## Aurivillius-phase SrBi2Ta2O9 (Cmc21), interstitial manganese atom
r2SCAN with HSE06 band edges results
remark: a lower state may be missing; less sure for a partly filled d or f shell; the host's gap is unsure
(5+/4+) transition level above the valence band: 0.97 eV
(5+/4+) transition level below the conduction band: 2.80 eV
(4+/3+) transition level above the valence band: 1.72 eV
(4+/3+) transition level below the conduction band: 2.05 eV
(3+/2+) triple donor level above the valence band: 2.65 eV
(3+/2+) triple donor level below the conduction band: 1.11 eV

## zinc-blende Si0.5Ge0.5, pair made of antimony incorporated on the silicon sublattice and a vacant silicon site, ordered-alloy cell, N↑ − N↓ equivalent to 0 μB with defect charge +1 and 1 μB with defect charge 0
HSE06 results
remark: the same atoms are lower as another defect; the spin is unsure
(+/0) donor level above the valence band: 0.25 eV
(+/0) donor level below the conduction band: 0.84 eV

## Y on B's site in free-standing monolayer h-BN
HSE06 results
remark: the electrons may not be bound; such values missed their lab check
(0/-) acceptor level above the valence band: 4.75 eV
ε(0/-1) − E_vac: -1.82 eV

## anatase TiO2, manganese incorporated on the titanium sublattice, μ_tot(q = -1) = 4 μB, μ_tot(q = -2) = 5 μB
HISS results
remark: this method missed its lab check
(-/2-) double acceptor level above the valence band: 3.55 eV
(-/2-) double acceptor level below the conduction band: 0.92 eV

## cubic ordered Ga0.75Al0.25P (P-43m), iridium incorporated on the aluminum sublattice, ordered alloy
G0W0@r2SCAN + r2SCAN relaxation energies results
remark: spin-orbit coupling matters here, and is left out; less sure for a partly filled d or f shell; a lower state may be missing; not converged with the cell's size; not checked against measurements
(2+/+) double donor level above the valence band: 0.34 eV

## monoclinic HfO2, pair made of barium incorporated on the hafnium sublattice and tantalum incorporated on the hafnium sublattice, μ_tot(q = -1) = 0 μB, μ_tot(q = -2) = 1 μB
HSE06 results
(-/2-) double acceptor level above the valence band: 5.00 eV
(-/2-) double acceptor level below the conduction band: 0.72 eV

## MgZn7Se8 (F-43m), Cr on Mg's site, an ordered alloy
r2SCAN with HSE06 band edges results
remark: less sure for a partly filled d or f shell; the host's gap may be too narrow; this method missed its lab check
(+/0) donor level above the valence band: 0.94 eV
(+/0) donor level below the conduction band: 1.55 eV
(0/-) acceptor level above the valence band: 2.19 eV
(0/-) acceptor level below the conduction band: 0.31 eV

## gamma-InSe, interstitial palladium atom
HSE06 results
remark: a lower state may be missing; less sure for a partly filled d or f shell; this method missed its lab check
(+/0) donor level above the valence band: 0.12 eV
(+/0) donor level below the conduction band: 1.03 eV

## C (Fd-3m), B on C's site next to Be on C's site, in its lowest form at each charge
r2SCAN results
remark: the pair may not be bound
(-/2-) double acceptor level above the valence band: 2.89 eV
pressure coefficient of the (-1/-2) charge transition level with respect to the valence band edge: 0 meV/GPa
d(EC − ET)/dp, -1/-2 level: 5 meV/GPa

## HfZrO4 (P21), Pb on Zr's site, an ordered alloy
G0W0@r2SCAN + r2SCAN relaxation energies results
remark: spin-orbit coupling matters here, and is left out; the host's gap may be too narrow; not converged with the cell's size; not checked against measurements
(0/2-) transition level above the valence band: 2.90 eV

## β-Ga2O3, pair made of magnesium incorporated on the gallium sublattice and sulfur incorporated on the oxygen sublattice, most stable geometry for each charge state
HSE06 results
remark: not checked against measurements
(3+/+) transition level above the valence band: 1.72 eV
pressure coefficient of the (+3/+1) charge transition level with respect to the valence band edge: -16 meV/GPa
d(EC − ET)/dp, +3/+1 level: 63 meV/GPa

## gallium nitride GaN, pair made of calcium incorporated on the gallium sublattice and fluorine incorporated on the nitrogen sublattice, most stable geometry for each charge state
HSE06 results
remark: not checked against measurements
(+/-) transition level above the valence band: 3.13 eV
pressure coefficient of the (+1/-1) charge transition level with respect to the valence band edge: 1 meV/GPa
d(EC − ET)/dp, +1/-1 level: 37 meV/GPa

## 4H-SiC, pair made of magnesium incorporated on the silicon sublattice and phosphorus incorporated on the carbon sublattice, on the quasi-cubic site of C and the quasi-cubic site of Si, net spin 3 μB at charge +2 and 2 μB at charge +1
r2SCAN results
remark: the spin is unsure; one charge would lose its carrier to a band; this method missed its lab check
(2+/+) double donor level above the valence band: -0.22 eV
(2+/+) double donor level below the conduction band: 2.83 eV

## zinc-blende AlP (F-43m), platinum incorporated on the aluminum sublattice
DD-RSH-CAM results
remark: spin-orbit coupling matters here, and is left out; less sure for a partly filled d or f shell; a charge may not be stable
(2+/+) double donor level above the valence band: 0.10 eV
(2+/+) double donor level below the conduction band: 2.39 eV
(-/2-) double acceptor level above the valence band: 2.26 eV
(-/2-) double acceptor level below the conduction band: 0.23 eV

## cubic ordered Ga0.875Al0.125As (F-43m), interstitial nitrogen atom, ordered alloy
r2SCAN with HSE06 band edges + a polaron self-interaction correction results
remark: a lower state may be missing; spin-orbit coupling matters here, and is left out; may be too deep
(0/-) acceptor level above the valence band: 0.77 eV
(0/-) acceptor level below the conduction band: 0.72 eV

## an adatom of Ca on free-standing monolayer 2H-WS2
rev-vdW-DF2 results
remark: such values missed their lab check
(2+/+) double donor level above the valence band: 0.17 eV
(2+/+) double donor level below the conduction band: 1.69 eV
ε(+2/+1) − E_vac: -5.76 eV

## α-quartz SiO2 (P3221), pair made of boron incorporated on the silicon sublattice and hafnium incorporated on the silicon sublattice, most stable geometry for each charge state
r2SCAN results
remark: not checked against measurements
(0/-) acceptor level above the valence band: 1.31 eV
pressure coefficient of the (0/-1) charge transition level with respect to the valence band edge: 11 meV/GPa
d(EC − ET)/dp, 0/-1 level: 82 meV/GPa

## beta-Si3N4 (P63/m), pair made of hafnium incorporated on the silicon sublattice and a vacant nitrogen site, 3-fold Si-coordinated N site, mean distance 1.73 Å, total magnetic moment 0 μB for q = +3 and 1 μB for q = +2, metastable configuration for q = +2
r2SCAN results
remark: one charge is never the lowest (negative U); one charge would lose its carrier to a band; this method missed its lab check
(3+/2+) triple donor level above the valence band: -0.23 eV
(3+/2+) triple donor level below the conduction band: 5.22 eV

## cubic ordered ZnSe0.25S0.75 (P-43m), interstitial silicon atom, ordered alloy
r2SCAN with HSE06 band edges results
remark: a lower state may be missing; a charge may not be stable; the host's gap may be too narrow
(-/2-) double acceptor level above the valence band: 2.83 eV
(-/2-) double acceptor level below the conduction band: 0.20 eV

## wurtzite BeO (P63mc), Gd on Be's site
G0W0@r2SCAN + r2SCAN relaxation energies results
remark: the host's gap may be too narrow; the carriers may be the host's own; not converged with the cell's size; not checked against measurements; 4f levels left out
(+/0) donor level above the valence band: 8.53 eV

## zircon-type ZrSiO4, vanadium incorporated on the silicon sublattice
DD-RSH-CAM results
remark: less sure for a partly filled d or f shell; the carriers may be the host's own; a charge may not be stable; this method missed its lab check
(-/2-) double acceptor level above the valence band: 7.25 eV
(-/2-) double acceptor level below the conduction band: 0.74 eV
(2-/3-) triple acceptor level above the valence band: 7.59 eV
(2-/3-) triple acceptor level below the conduction band: 0.41 eV

## Rh interstitial in a-HfAl2O5, cell average, taking the minimum-energy configuration from each cell
r2SCAN results
remark: not checked against measurements; a learned potential made the glass
(3+/2+) triple donor level above the valence band: 1.17 eV
(2+/+) double donor level above the valence band: 1.62 eV
(+/0) donor level above the valence band: 2.83 eV
(0/-) acceptor level above the valence band: 3.13 eV

## Y3Al5O12 garnet, iridium incorporated on the yttrium sublattice
HSE06 results
remark: spin-orbit coupling matters here, and is left out; less sure for a partly filled d or f shell; the host's gap may be too narrow
(-/2-) double acceptor level above the valence band: 4.12 eV
(-/2-) double acceptor level below the conduction band: 2.17 eV

## α-Al2O3 (R-3c), arsenic incorporated on the oxygen sublattice, μ_tot(q = +3) = 0 μB, μ_tot(q = +2) = 1 μB, q = +2 in a metastable atomic configuration
HISS results
remark: it has rearranged away from the named sites; one charge is never the lowest (negative U); this method missed its lab check
(3+/2+) triple donor level above the valence band: 5.17 eV
(3+/2+) triple donor level below the conduction band: 4.28 eV